Calculations on the gas-phase reaction Ga(NH2)(NMe2)2 → Ga(NH2)(NMe2) + NMe2 with ωB97M(2)//PBE0-D3(BJ) (remark: not checked against measurements) yield a reaction enthalpy for bond cleavage at 298 K of 317.0 kJ/mol.

With PBE0-D3(BJ), we obtain for the gas-phase reaction WCl5(OMe) → WCl5 + OMe (remark: not checked against measurements; spin-orbit coupling is treated only roughly) a reaction enthalpy for bond cleavage at 298 K of 256.4 kJ/mol and a ΔrS(298 K, 1 bar) of 172 J/(mol K).

With ωB97M(2)//PBE0-D3(BJ), we obtain for the gas-phase reaction GaMeCl2 → GaMeCl + Cl (remark: not checked against measurements) a reaction enthalpy for bond cleavage at 298 K of 428.3 kJ/mol.

Calculations on the gas-phase reaction AuMe3(CO) → AuMe3 + CO with CCSD(T)//PBE0-D3(BJ) yield a reaction enthalpy for bond cleavage at 298 K of 89.8 kJ/mol.

With ωB97M-V//PBE0-D3(BJ), we obtain for the gas-phase reaction V(NMe2)4 → V(NMe2)3 + NMe2 (remark: not checked against measurements) a reaction enthalpy for bond cleavage at 298 K of 282.6 kJ/mol, a reaction Gibbs free energy at 298 K and 1 bar of 218 kJ/mol, a reaction Gibbs free energy at 500 K and 1 bar of 175 kJ/mol and a reaction Gibbs free energy at 700 K and 1 bar of 133 kJ/mol.

Calculations on the gas-phase reaction PbF4 → PbF3 + F with ωB97M(2)//PBE0-D3(BJ) yield a reaction enthalpy for bond cleavage at 298 K of 310.6 kJ/mol.

Calculations on the gas-phase reaction SiCl3(hfac) → SiCl3 + hfac (hfac: hexafluoroacetylacetonato) with r²SCAN-D4//PBE0-D3(BJ) (remark: not checked against measurements) yield a reaction enthalpy for bond cleavage at 298 K of 379.6 kJ/mol.

Calculations on the gas-phase reaction AuMe3(NMe3) → AuMe3 + NMe3 with ωB97M(2)//PBE0-D3(BJ) (remark: this method missed its lab check) yield a reaction enthalpy for bond cleavage at 298 K of 129.1 kJ/mol.

With PBE0-D3(BJ), we obtain for the gas-phase reaction Zr(NMe2) → Zr + NMe2 (remark: not checked against measurements; a ground state's spin is unsure; spin-orbit coupling is treated only roughly) a reaction enthalpy for bond cleavage at 298 K of 334.9 kJ/mol and a ΔrS(298 K, 1 bar) of 132 J/(mol K).

Calculations on the gas-phase reaction ZrCl3(iPr-amd) → ZrCl3 + iPr-amd (iPr-amd: N,N'-diisopropylacetamidinato) with r²SCAN-D4//PBE0-D3(BJ) (remark: not checked against measurements) yield a reaction enthalpy for bond cleavage at 298 K of 442.1 kJ/mol.

With r²SCAN-D4//PBE0-D3(BJ), we obtain for the gas-phase reaction ZnBr2 → ZnBr + Br a reaction enthalpy for bond cleavage at 298 K of 371.0 kJ/mol.

Calculations on the gas-phase reaction Pd(iPr-fmd)2 → Pd(iPr-fmd) + iPr-fmd (iPr-fmd: N,N'-diisopropylformamidinato) with PBE0-D3(BJ) (remark: not checked against measurements) yield a reaction enthalpy for bond cleavage at 298 K of 320.1 kJ/mol and a ΔrS(298 K, 1 bar) of 242 J/(mol K).

Calculations on the gas-phase reaction AlCl3 → AlCl2 + Cl with ωB97M(2)//PBE0-D3(BJ) (remark: not checked against measurements) yield a reaction enthalpy for bond cleavage at 298 K of 479.1 kJ/mol.

Calculations on the gas-phase reaction GaMe2(CH2tBu) → GaMe2 + CH2tBu with ωB97M-V//PBE0-D3(BJ) (remark: not checked against measurements) yield a reaction enthalpy for bond cleavage at 298 K of 305.5 kJ/mol, a reaction Gibbs free energy at 298 K and 1 bar of 250 kJ/mol, a reaction Gibbs free energy at 500 K and 1 bar of 211 kJ/mol and a reaction Gibbs free energy at 700 K and 1 bar of 171 kJ/mol.

With ωB97M-V//PBE0-D3(BJ), we obtain for the gas-phase reaction SeCl(NH2) → SeCl + NH2 (remark: not checked against measurements) a reaction enthalpy for bond cleavage at 298 K of 257.4 kJ/mol, a reaction Gibbs free energy at 298 K and 1 bar of 214 kJ/mol, a reaction Gibbs free energy at 500 K and 1 bar of 185 kJ/mol and a reaction Gibbs free energy at 700 K and 1 bar of 156 kJ/mol.

With r²SCAN-D4//PBE0-D3(BJ), we obtain for the gas-phase reaction Ba(NMe2)2 → Ba(NMe2) + NMe2 (remark: not checked against measurements) a reaction enthalpy for bond cleavage at 298 K of 242.8 kJ/mol.

Calculations on the gas-phase reaction BMeCl2 → BCl2 + Me with CCSD(T)//PBE0-D3(BJ) (remark: not checked against measurements) yield a reaction enthalpy for bond cleavage at 298 K of 437.9 kJ/mol.

With r²SCAN-D4//PBE0-D3(BJ), we obtain for the gas-phase reaction SiMe3Br → SiMe3 + Br a reaction enthalpy for bond cleavage at 298 K of 410.6 kJ/mol.

Calculations on the gas-phase reaction Mn(OAc)2 → Mn(OAc) + OAc with PBE0-D3(BJ) (remark: not checked against measurements; the functionals disagree widely) yield a reaction enthalpy for bond cleavage at 298 K of 448.0 kJ/mol and a ΔrS(298 K, 1 bar) of 192 J/(mol K).

With PBE0-D3(BJ), we obtain for the gas-phase reaction Ge(MeCp)2 → Ge(MeCp) + MeCp (remark: not checked against measurements) a reaction enthalpy for bond cleavage at 298 K of 257.7 kJ/mol and a ΔrS(298 K, 1 bar) of 196 J/(mol K).

Calculations on the gas-phase reaction AlH3(PMe3) → AlH3 + PMe3 with CCSD(T)//PBE0-D3(BJ) yield a reaction enthalpy for bond cleavage at 298 K of 105.0 kJ/mol.

With PBE0-D3(BJ), we obtain for the gas-phase reaction WOF4(NCMe) → WOF4 + MeCN (NCMe: acetonitrile) (remark: this method missed its lab check) a reaction enthalpy for bond cleavage at 298 K of 70.3 kJ/mol and a ΔrS(298 K, 1 bar) of 121 J/(mol K).

With PBE0-D3(BJ), we obtain for the gas-phase reaction Lu(NEtMe)3 → Lu(NEtMe)2 + NEtMe (remark: not checked against measurements) a reaction enthalpy for bond cleavage at 298 K of 332.2 kJ/mol and a ΔrS(298 K, 1 bar) of 215 J/(mol K).

Calculations on the gas-phase reaction Rh(allyl)(cod) → Rh(allyl) + cod (cod: 1,5-cyclooctadiene) with r²SCAN-D4//PBE0-D3(BJ) (remark: not checked against measurements) yield a reaction enthalpy for bond cleavage at 298 K of 316.1 kJ/mol.